Computed values

Within DFT (r2SCAN), an O vacancy in amorphous InGaZnO4 (mean over sites) (remark: a learned potential made the glass; probably too shallow; leaves out levels buried in the valence band, so may be too shallow; some of its traps are shallow in r2SCAN, and may ionise in a larger cell) is found to have a filled Kohn-Sham defect level relative to the conduction band minimum, charge 0 of -0.68 eV.